Computed values

compound & case & functional & remark & result \\
\hline
Al-doped Si$_{3}$Ge (P-4m2, 6.25% of Ge sites substituted, 7.5×10²⁰ cm⁻³) & periodically doped ordered alloy, neutral impurities, r2SCAN cell parameters from before doping, excluding SOC & HSE06 on r2SCAN geometries & not checked against measurements & shift of the valence band edge on doping (aligned at the host's cores) 0.141 eV; spectral weight kept by the valence band edge 97 %; share of the valence band edge on Al 2.3 %; shift of the conduction band edge on doping (aligned at the host's cores) 0.075 eV; spectral weight kept by the conduction band edge 96 %; share of the conduction band edge on Al 1.4 % \\
Si(001)-(2×1):H surface, apart from the reacting sites & reaction Si3H8(g) → Si2H5* + SiH3* (dissociative adsorption) at the two atoms of one dimer (bare Si and bare Si), 2.36 nm² surface cell & r2SCAN+rVV10 & not checked against measurements & adsorption energy before reaction (negative if bound) -0.60 eV; reaction energy (from the separated reactants to the product) -2.77 eV \\